First-principles data

With r²SCAN, we obtain for Mn$_{6}$GaSnC$_{2}$ (P4/mmm, tetragonal) a volume of 13.3 Å3/atom.
Calculations on the rubidium barium uranium sulfide Rb2Ba2US6 (C2/m, No. 12) with r2SCAN+rVV10 yield a formation enthalpy of -1.81 eV/atom.
With r²SCAN, we obtain for CrCoNiGa (F$\bar{4}$3m, cubic) a Ga 4s PDOS per atom integrated over occupied states of 1.2, a centroid of the occupied Ga 4s PDOS (E$_{F}$ = 0) of -7.66 eV, a Ga 4p PDOS per atom integrated over occupied states of 2.7 and a centroid of the occupied Ga 4p PDOS (E$_{F}$ = 0) of -3.81 eV.
Calculations on VPtGe (P2$_{1}$/m, monoclinic) with r²SCAN yield a Ge quadrupolar coupling constant C$_{Q}$ (absolute value) of 38.3 MHz and a highest ν$_{NQR}$(Ge) of 6.33 MHz.
Calculations on HfFeCoB$_{2}$ (I$\bar{4}$m2, tetragonal) with r²SCAN yield a plasma frequency ω$_{p}$ of 4.67 eV, an rms Fermi velocity ⟨v_F²⟩^(1/2) of 4.02 ×10⁵ m/s, a resistivity–mean free path product (ρλ) of 10.6 ×10⁻¹⁶ Ω m², a lowest Drude plasma frequency of 4.03 eV, a ħω_p (max) of 5.75 eV and a ρλ product along the best axis of 8.27 ×10⁻¹⁶ Ω m².
With r2SCAN+U, we obtain for KCu$_{2}$SnF$_{8}$ (P$\bar{1}$, triclinic) a minimum Cu–F interatomic distance of 1.95 Å, a minimum Sn–F interatomic distance of 1.97 Å and a minimum K–F interatomic distance of 2.69 Å.
Calculations on RbAc$_{2}$CuS$_{4}$ (Cmcm, orthorhombic) with r2SCAN+rVV10 yield a ⟨V$_{Bader}$⟩(Rb) of 28.5 Å³, a ⟨V$_{Bader}$⟩(Cu) of 15.1 Å³, a ⟨V$_{Bader}$⟩(Ac) of 24.6 Å³ and a ⟨V$_{Bader}$⟩(S) of 33.2 Å³.
With r²SCAN, we obtain for Dy$_{2}$Fe$_{17}$N$_{3}$ (R$\bar{3}$m, rhombohedral) a site-projected moment m(Dy), neglecting 4f moments of -0.12 μB and a site-projected moment m(N), neglecting 4f moments of 0.04 μB.
Calculations on EuAgSeF (P4/nmm, tetragonal) with r²SCAN yield a L* (CIELAB colour) of 52, a redness (a*) of -4, a CIELAB b* of -3 and a CIELAB chroma C* of 5.
With r²SCAN, we obtain for Rh$_{2}$TiIn (I4/mmm, tetragonal) a reflectance at 450 nm of 56 %, a reflectance at 550 nm of 50 %, a reflectance at 633 nm of 52 % and a reflectance at 650 nm of 52 %.
With r²SCAN, we obtain for DyBCO (Ba2DyCu3O7) a largest local spin moment inside an atomic sphere, neglecting 4f moments of 0.40 μB.
With r²SCAN, we obtain for V$_{3}$FeCo$_{4}$ (Amm2, orthorhombic) a plasma frequency ω$_{p}$ of 2.77 eV, an rms Fermi velocity ⟨v_F²⟩^(1/2) of 2.44 ×10⁵ m/s, a resistivity–mean free path product (ρλ) of 17.4 ×10⁻¹⁶ Ω m², a lowest Drude plasma frequency of 2.52 eV, a ħω_p (max) of 2.91 eV and a ρλ product along the best axis of 16.6 ×10⁻¹⁶ Ω m².
Calculations on C$_{16}$H$_{22}$ORu (P$\bar{1}$, triclinic) with r2SCAN+rVV10 yield an energy above the convex hull of 144 meV/atom, a cohesive energy per atom of 4.70 eV/atom and a D$_{calc}$ of 1.71 g cm⁻³.
With r²SCAN, we obtain for Heusler LiRhGa$_{2}$ a Rh 4d partial density of states at the Fermi level per eV per Rh atom of 0.50, a Ga 4s partial density of states at the Fermi level per eV per Ga atom of 0.055 and a Ga 4p partial density of states at the Fermi level per eV per Ga atom of 0.34.
With r²SCAN, we obtain for La5Mg4Sn (P4/mmm) a La 5d partial density of states at the Fermi level per eV per La atom of 1.18, a La 4f partial density of states at the Fermi level per eV per La atom of 0.11, a Sn 5s partial density of states at the Fermi level per eV per Sn atom of 0.046 and a Sn 5p partial density of states at the Fermi level per eV per Sn atom of 0.70.
With r²SCAN, we obtain for HfNbSnB (P$\bar{3}$m1, trigonal) a volume-normalized absorption cross section of a small nanosphere in water (400–700 nm) of 12 μm²/μm³ and a volume-normalized absorption cross section of a small nanosphere in water (700–1350 nm) of 5.5 μm²/μm³.
With r²SCAN, we obtain for Ta$_{2}$BS (P6$_{3}$/mmc, hexagonal) a Ta 5d partial density of states at the Fermi level per eV per Ta atom of 0.44, a B 2p partial density of states at the Fermi level per eV per B atom of 0.074 and a S 3p partial density of states at the Fermi level per eV per S atom of 0.094.
With r²SCAN, we obtain for Ba$_{2}$Ge (Pnma, orthorhombic) a shear modulus G of 12.5 GPa, a modulus of elasticity of 31.8 GPa, a Poisson's coefficient ν of 0.28, a D$_{calc}$ of 4.92 g cm⁻³, an inverse volume compressibility of 23.5 GPa and an elastic anisotropy (universal index) of 0.32.
Calculations on LaY$_{3}$Ru (Cm, monoclinic) with r²SCAN yield a minimum La–Ru interatomic distance of 2.77 Å, a minimum Y–Ru interatomic distance of 2.79 Å and a minimum La–Y interatomic distance of 3.49 Å.
Calculations on CuAuTe$_{2}$ (C2/m, monoclinic) with r2SCAN+rVV10 yield a L* (CIELAB colour) of 79, a redness (a*) of -2, a CIELAB b* of 12 and a CIELAB chroma C* of 12.
Calculations on Sr$_{2}$RhGa$_{7}$ (P$\bar{4}$m2, tetragonal) with r²SCAN yield a Sr 4d partial density of states at the Fermi level per eV per Sr atom of 0.38, a Rh 4d partial density of states at the Fermi level per eV per Rh atom of 0.92, a Ga 4s partial density of states at the Fermi level per eV per Ga atom of 0.062 and a Ga 4p partial density of states at the Fermi level per eV per Ga atom of 0.31.
Calculations on eta-carbide-type Mo$_{3}$Fe$_{3}$N with r²SCAN yield a μ$_{0M}$ of 1.14 T and a Fermi-level spin polarization of -3 %.
With r²SCAN, we obtain for CaRh$_{4}$Si$_{3}$ (P4/mmm, tetragonal) a ⟨V$_{Bader}$⟩(Ca) of 12.6 Å³, a ⟨V$_{Bader}$⟩(Rh) of 18.8 Å³ and a ⟨V$_{Bader}$⟩(Si) of 12.7 Å³.
With r²SCAN, we obtain for CaAg2Au2 (I4/mmm) a g(E$_{F}$) of 0.35 per eV per atom.
Calculations on C$_{11}$H$_{7}$NO$_{6}$ (P$\bar{1}$, triclinic) with r2SCAN+rVV10 yield a DOS effective mass m$_{d}$* of the conduction band of 7.9 m_e, an effective conduction band density of states (300 K) of 5.6e+20 cm^-3, an energy separation to the next conduction band of 0.10 eV, an effective mass of a hole (m*$_{h}$) of 4.9 m_e, a density of states effective mass of holes of 6.2 m_e and an effective density of states for holes at T = 300 K of 3.9e+20 cm^-3.
Calculations on BaLaGa$_{3}$O$_{7}$ (Cmm2, orthorhombic) with r²SCAN yield a hole mass along the a-axis of 6.6 m_e, a hole effective mass along the b axis of 9.5 m_e and a m$_{h}$* along c of 12 m_e.
Calculations on TaCu (Pmmn, orthorhombic) with r²SCAN yield a Re(ε) at 633 nm of 8.1 and an imaginary part of the dielectric function at 633 nm of 26.
Calculations on InIrCl6 (C2) with r2SCAN+rVV10 yield an avg. Bader charge (In) of 1.69 e, an avg. Bader charge (Ir) of 1.06 e and an avg. Bader charge (Cl) of -0.46 e.
With r2SCAN+rVV10, we obtain for BSe (P$\bar{3}$m1, trigonal) a m$_{h}$ (∥ ab) of 1.5 m_e and a m$_{h}$* along c of 0.26 m_e.
With r²SCAN, we obtain for SnGeF$_{6}$ (Fm$\bar{3}$m, cubic) a Ge 4p PDOS per atom integrated over occupied states of 0.7, a DOS-weighted average of E − E$_{VBM}$ over occupied Ge 4p states of -5.73 eV, a F 2p PDOS per atom integrated over occupied states of 5.6 and a DOS-weighted average of E − E$_{VBM}$ over occupied F 2p states of -3.76 eV.
Calculations on Au$_{6}$Zn$_{2}$In (C2/m, monoclinic) with r²SCAN yield an electric field gradient V$_{zz}$ at Zn of 3.41 ×10²¹ V/m², an electric field gradient asymmetry η at the zinc nucleus of 0.09, a Zn quadrupolar coupling constant C$_{Q}$ (absolute value) of 10.1 MHz, a highest ν$_{NQR}$(Zn) of 3.02 MHz, an electric field gradient V$_{zz}$ at In of -9.62 ×10²¹ V/m² and an electric field gradient asymmetry η at the indium nucleus of 0.51.
Calculations on FePdAu2 (P4/mmm) with r²SCAN yield a site-projected magnetic moment of Fe of 3.30 μB, a site-projected magnetic moment of Pd of 0.09 μB and a site-projected magnetic moment of Au of 0.05 μB.